First-principles data

GaAuZr4 [P4/mcc, #124], neutral Vac_Ga, 24-atom cell by r²SCAN+D3(BJ)-ATM → density of states within about 0.4 eV of the Fermi level 1.100 states/eV per atom
Pd2PtY3Mg3 [P31m, #157], Sn_Mg, 1 in 9 by DFT-PBEsol → density of states within about 0.4 eV of the Fermi level 0.683 states/eV per atom
AlWNbTi [F-43m, #216], neutral W_Ti, 32-atom cell by HISS → density of states within about 0.4 eV of the Fermi level 0.481 states/eV per atom
Sn2Si4CGe5 [R3, #146], neutral O_i, 24-atom cell by DFT-HSE06 → density of states within about 0.4 eV of the Fermi level 0.046 states/eV per atom
In2NiTe4 [I-4, #82], neutral Ni_In (site 1 of 2), 35-atom cell by DFT-HSE06 → density of states within about 0.4 eV of the Fermi level 0.557 states/eV per atom
IrO2 [P42/mnm] by DFT-HSE06 → density of states within about 0.4 eV of the Fermi level 0.383 states/eV per atom
Ga2InB2Sb5 [Cm, #8] by N12 → density of states within about 0.4 eV of the Fermi level 0.132 states/eV per atom
ordered Ge0.125Si0.875 [R-3m, #166], As_Ge, under +0.8% of biaxial strain in the (0001) plane ({111} on the underlying cubic axes), 1 in 4 by DFT-PBEsol → density of states within about 0.4 eV of the Fermi level 0.446 states/eV per atom
Hf4Ti3CN6 [R3m] by BLYP → density of states within about 0.4 eV of the Fermi level 0.355 states/eV per atom
Pd2Fe3 [P4/mmm, #123], Pt_Pd (site 2 of 2), 25% Pt by DFT-PBEsol → density of states within about 0.4 eV of the Fermi level 0.869 states/eV per atom, spin polarisation near the Fermi level -36.51 %, net spin moment of the cell 17.77 μB, largest spin moment on one atom 2.957 μB
Al3MnLa [Pm-3m, #221] by DFT-PBEsol → density of states within about 0.4 eV of the Fermi level 0.376 states/eV per atom
Ni5MnP [P4/mmm, #123], neutral P_Mn, 28-atom cell by DFT-r2SCAN → density of states within about 0.4 eV of the Fermi level 0.516 states/eV per atom, spin polarisation near the Fermi level 8.08 %, net spin moment of the cell 14.52 μB, largest spin moment on one atom 3.914 μB
Sn5Co2La4 [C2/m, #12] by HSEsol → density of states within about 0.4 eV of the Fermi level 0.448 states/eV per atom
Ru2WTa3 [P4/mmm, #123], neutral Ru_Ta (14-fold site), 24-atom cell by DFT-HSE06 → density of states within about 0.4 eV of the Fermi level 0.464 states/eV per atom
Co2MnTa [Fm-3m, #225], vanadium-for-Mn substitution, 1 in 8 by DFT-PBEsol → density of states within about 0.4 eV of the Fermi level 0.833 states/eV per atom, spin polarisation near the Fermi level 20.88 %, net spin moment of the cell 43.69 μB, largest spin moment on one atom 3.322 μB
gamma′-Co3Ta, Be_Co, 8.33% Be by r²SCAN+SOC → density of states within about 0.4 eV of the Fermi level 0.775 states/eV per atom
PdPt6Ca3B2 [C2/m, #12] by HISS → density of states within about 0.4 eV of the Fermi level 0.173 states/eV per atom
Ga12PtTb4 [Im-3m, #229] by DFT-r2SCAN → density of states within about 0.4 eV of the Fermi level 0.887 states/eV per atom, spin polarisation near the Fermi level -77.14 %, largest spin moment on one atom 6.000 μB
hexagonal SnTi3 by rev-vdW-DF2 → density of states within about 0.4 eV of the Fermi level 1.266 states/eV per atom
B11 AgTi, Mg_Ti, 1 in 16 by DFT-HSE06 → density of states within about 0.4 eV of the Fermi level 0.339 states/eV per atom
Co7Ge2Si2 [P-6m2, #187] by DFT (LDA) → density of states within about 0.4 eV of the Fermi level 1.218 states/eV per atom, largest spin moment on one atom 0.000 μB
ScSe (scandium monoselenide) [P-6m2, #187], Br_Se, 1 in 18 by DFT-PBEsol → density of states within about 0.4 eV of the Fermi level 0.987 states/eV per atom
WTaN [P4/nmm, #129], Sb_Ta, 1 in 8 by DFT-PBEsol → density of states within about 0.4 eV of the Fermi level 0.278 states/eV per atom
Ag4YMg6 [P-6m2, #187], neutral Vac_Ag (9-fold site), 33-atom cell by DFT-HSE06 → density of states within about 0.4 eV of the Fermi level 0.364 states/eV per atom
Zr7Te [Fm-3m, #225], Br_Te, 1 in 4 by DFT-HSE06 → density of states within about 0.4 eV of the Fermi level 0.952 states/eV per atom
NbCo [P63/mmc] by MS1 → density of states within about 0.4 eV of the Fermi level 1.092 states/eV per atom
Cu4Hf3Si4 [C2/m, #12], In_Si (3-fold site), 1 in 12 by DFT-PBEsol → density of states within about 0.4 eV of the Fermi level 0.384 states/eV per atom
AgTi2 [I4/mmm, #139], Na_Ag, 20% Na by DFT-r2SCAN → density of states within about 0.4 eV of the Fermi level 0.764 states/eV per atom
Pt5AlSi [P4/mmm] by DFT-r2SCAN → density of states within about 0.4 eV of the Fermi level 0.414 states/eV per atom
TaSn3S6Se2, neutral Sn vacancy (next to 6 S) in a sheet, 36-atom cell by DFT-HSE06 → density of states within about 0.4 eV of the Fermi level 0.207 states/eV per atom
Al6NiRh3 [P3m1, #156], neutral Vac_Rh (site 2 of 3), 30-atom cell by DFT-r2SCAN → density of states within about 0.4 eV of the Fermi level 0.429 states/eV per atom
ordered Ta0.5Nb0.5CoCu [Cm, #8] by DFT-PBEsol → density of states within about 0.4 eV of the Fermi level 1.217 states/eV per atom